r2SCAN+rVV10 run on Al_5 cluster on low-cristobalite SiO₂(101) with 4.9 single silanol groups per square nanometre, lowest-energy geometry found, no chemical reaction with the support (remark: this method missed its lab check; may include a change of the surface itself; rests on an intact structure that is metastable against reacting with the surface) finished: detachment energy of one atom to an isolated adatom = 2.09 eV
rev-vdW-DF2 run on a 6-atom Ag cluster on bare Ge(100), with buckled dimers (p(2×2)), lowest form found, unreacted with the surface (remark: the same calculation in r2SCAN+rVV10 missed its lab check; may include a change of the surface itself; an atom lies within the surface) finished: detachment energy of one atom to an isolated adatom = 0.49 eV
PBEsol run on a 5-atom Rh cluster on θ-TaN(0001), with a full layer of NH in the places of the next N, lowest form found, unreacted with the surface (remark: the same calculation in r2SCAN+rVV10 missed its lab check; rests on an intact structure that is metastable against reacting with the surface; an idealized termination) finished: detachment energy of one atom to an isolated adatom = 2.41 eV, E_3 + E_2 − E_N (adsorbed clusters, N the total number of atoms) = 3.77 eV
r2SCAN+rVV10 run on clean TiN(100) surface with an adsorbed Al_6 cluster, lowest-energy geometry found, no chemical reaction with the support (remark: this method missed its lab check; a larger cell may hold a lower, longer shape) finished: detachment energy of one atom to an isolated adatom = 0.87 eV
PBEsol run on a 3-atom Mn cluster on monolayer WS2, lowest form found, unreacted with the surface (remark: the same calculation in r2SCAN+rVV10 missed its lab check; rests on an intact structure that is metastable against reacting with the surface; its magnetic state differs between methods) finished: detachment energy of one atom to an isolated adatom = 1.63 eV
rev-vdW-DF2 run on Al_6/CH₃–Si(111) (one CH₃ on each top-layer Si atom), lowest-energy geometry found, no chemical reaction with the support (remark: the same calculation in r2SCAN+rVV10 missed its lab check; may include a change of the surface itself) finished: detachment energy of one atom to an isolated adatom = 2.72 eV
r2SCAN+rVV10 run on Co_3 on Ru(0001)-(2×2)-O (0.25 ML, hcp sites), lowest-energy geometry found, no chemical reaction with the support (remark: this method missed its lab check; rests on an intact structure that is metastable against reacting with the surface; the program warned about an electronic state; the slab's magnetism may be an artefact) finished: detachment energy of one atom to an isolated adatom = 1.13 eV